First-principles data

Q: What does GW (G0W0 from r²SCAN) give for AlSe [R-3m, rhombohedral]?
A: The calculated smallest valence-to-conduction band gap at the same k-point is 3.561 eV.

Q: What does r²SCAN give for Mg₂Si₂Bi₃Sb [C2, monoclinic]?
A: The heat of formation is 0.05 eV atom⁻¹.

Task: estimate the PET-OMat-S (machine-learned potential) result for Ta₃Ni₂ [I4/mmm, tetragonal] (remark: without LO-TO splitting).
Answer: maximum zone-center phonon frequency (no LO-TO splitting) 224 cm-1

Q: What does GGA-PBEsol give for SrCaZn [P4/nmm, tetragonal]?
A: The compression modulus is 23 GPa.

Task: estimate the r²SCAN result for BaPd₂Au₄ [I4/mmm, tetragonal].
Answer: electronic density of states near the Fermi level (within about 0.2 eV) 0.343 states/eV per atom

Q: What does r²SCAN+SOC give for WTa₂Al [P4₂/mmc, tetragonal]?
A: The average volume per atom is 16.6 Å³ per atom.

Task: estimate the GGA-PBEsol result for Rh₂CuSn [P4/mmm, tetragonal].
Answer: direction-averaged ρλ 17.13 10⁻¹⁶ Ω m², basal-plane ρλ 17.42 10⁻¹⁶ Ω m², ρλ along the c-axis 16.58 10⁻¹⁶ Ω m², ν_H 0.353, polycrystalline longitudinal elastic wave velocity v_l 5.089 km/s and polycrystalline shear wave velocity 2.424 km/s

Q: What does DD-RSH-CAM+SOC give for Sr2Au2AsPO8 [Amm2]?
A: The calculated smallest valence-to-conduction band gap at the same k-point is 5.147 eV.

Task: estimate the r²SCAN+D3(BJ) result for Zr₃TiSe₂Te₆ [P2/m, monoclinic] (+1% biaxial strain parallel to (001)).
Answer: frequency of the lowest Γ-point optical mode (negative values denote imaginary frequencies) 38.82 cm-1

Task: estimate the rev-vdW-DF2 result for La₄Ag₃Zn [P4/mmm, tetragonal].
Answer: heat of formation -0.30 eV atom⁻¹

Task: estimate the PET-OMAD-S (machine-learned potential) result for Ba₂SrZn [P4mm, tetragonal].
Answer: Hill shear modulus 10.15 GPa, E_VRH 24.05 GPa, c11 31.47 GPa, c12 2.66 GPa, c13 6.20 GPa and c33 21.87 GPa

Task: estimate the HSE result for antiperovskite Li₃OI.
Answer: calculated smallest valence-to-conduction band gap at the same k-point 5.351 eV

Task: estimate the PBE0 result for InGa3Sb3As [Pm] (remark: doubtful: it includes the strain energy of another functional's geometry).
Answer: E_mix (ref. InGa₃Sb₄ and InGa₃As₄, both Pm) -7.418 meV per atom

Task: estimate the GGA-PBEsol result for Cr₂In [I4/mmm, tetragonal].
Answer: c13 132.0 GPa, c33 220.7 GPa, c44 94.01 GPa, ν_H 0.285, polycrystalline longitudinal elastic wave velocity v_l 5.854 km/s and polycrystalline shear wave velocity 3.212 km/s

Q: What does GGA-PBEsol give for In₃Al₂As₅ [R3m, rhombohedral] (+4.5% [0001] uniaxial strain)?
A: The elastic strain energy is 16.25 meV per atom and the uniaxial stress (tension positive) is 4.458 GPa.

Task: estimate the HSE result for Al5P3As2 [Imm2] (at 2 GPa).
Answer: calculated E_gap 2.09 eV

Task: estimate the PET-MAD-S 1.6 (machine-learned potential) result for SnGe₇C₄ [P3m1, trigonal].
Answer: average volume per atom 15.9 Å³ per atom

Task: estimate the GGA-PBEsol result for BaCdAu2Ga [I-4m2].
Answer: c33 85.07 GPa, c44 22.11 GPa, isotropically averaged Drude plasma energy 4.874 eV, bare in-plane plasma frequency ω_p,ab 5.343 eV, free-carrier plasma energy in the c direction 3.764 eV and direction-averaged ρλ 14.49 10⁻¹⁶ Ω m²

Task: estimate the DFT-LDA result for BeCd₃ZnTe₅ [R3m, rhombohedral].
Answer: electron effective mass 0.07 m_e

Task: estimate the HSE06+D3(BJ) result for Ga7AlS8 [P3m1] (+1% uniaxial strain along [11-20], other dimensions held).
Answer: calculated E_gap 1.94 eV

Task: estimate the GGA-PBEsol result for K₂BeO₂ [I4/mmm, tetragonal].
Answer: compression modulus 35 GPa

Q: What does WC give for TiSiC₂ [P3m1, trigonal] (6 GPa)?
A: The average volume per atom is 11.2 Å³ per atom.

Q: What does PET-MAD-S 1.6 (machine-learned potential) give for SrB₂PtO₆ [R-3, rhombohedral] (+2% biaxial strain parallel to (11-20))?
A: The elastic strain energy is 5.532 meV per atom and the average in-plane stress (tensile positive) is 3.737 GPa.

Task: estimate the r²SCANh result for LiAuP2 [C2/m].
Answer: calculated E_gap 0.84 eV

Task: estimate the HSE result for W2IrRu [P4/mmm].
Answer: average volume per atom 14.6 Å³ per atom

Task: estimate the HISS+SOC result for BaW₂S₆ [C2/m, monoclinic].
Answer: calculated smallest valence-to-conduction band gap at the same k-point 1.895 eV, orientationally averaged effective hole mass (harmonic average) 0.717 m_e, Hill shear modulus 19.35 GPa, E_VRH 51.79 GPa, ν_H 0.338 and polycrystalline longitudinal elastic wave velocity v_l 3.914 km/s

Q: What does GGA-PBEsol give for YSeF [P4/nmm, tetragonal] (remark: doubtful)?
A: The static dielectric constant κ is 17.1.

Task: estimate the DFT-LDA result for Ba₄CuZn [P4/mmm, tetragonal].
Answer: electronic density of states near the Fermi level (within about 0.2 eV) 1.188 states/eV per atom

Task: estimate the GGA-PBEsol result for YAuAgAl [Imm2, orthorhombic].
Answer: electronic density of states near the Fermi level (within about 0.4 eV) 0.388 states/eV per atom

Task: estimate the PET-OMAD-S (machine-learned potential) result for HfZrIr₂As₂ [P-4m2, tetragonal].
Answer: average volume per atom 18.8 Å³ per atom

Q: What does r²SCAN give for Hf₂Se₃Te [Cm, monoclinic] (8 GPa)?
A: The electronic density of states near the Fermi level (within about 0.2 eV) is 0.110 states/eV per atom.

Task: estimate the TASK result for MgLu₂HfO₆ [R-3, rhombohedral] (remark: doubtful).
Answer: orientationally averaged effective hole mass (harmonic average) 3.535 m_e